Formula; Space group; Theory; Result
hexagonal-diamond Ge; -; B1WC; calculated minimum direct band gap 0.524 eV
Na2SrSiO4; I-42m; evGW@r2SCAN; calculated band gap 7.29 eV